Computed values

Si: silicon with 1 Ga added and 3 Si removed, structure 058b03; PBEsol; energy from the start -0.05 eV